Simulation summary

Crystal & Space group & System & Functional & Remark & Result \\
\hline
vanadium aluminium carbide & P6$_3$/mmc & W$_{i}$ center & DFT-r2SCAN & not checked against measurements; it pushes an atom of Al off its site & heat of solution of W from bulk tungsten 4.77 eV \\
Mo_i in amorphous GeSe & - & charge q = +3, E$_F$ − E$_{VBM}$ = E$_g$/2, mean of the per-cell minimum-energy sites & r2SCAN+rVV10 on r2SCAN geometries & not checked against measurements; a learned potential made the glass & heat of solution relative to bulk Mo 1.19 eV; E$_{sol}$ vs. isolated Mo atom -4.80 eV \\
titanium disilicide & Cmcm & In$_{Ti}$ center & RPBE on r2SCAN geometries & not checked against measurements & solution energy of In relative to bulk In and bulk Ti 5.53 eV \\
cobalt disilicide & Fm-3m & Sb$_{Co}$ center & PBEsol on r2SCAN geometries & not checked against measurements & solution energy of Sb relative to bulk Sb and bulk Co 4.04 eV \\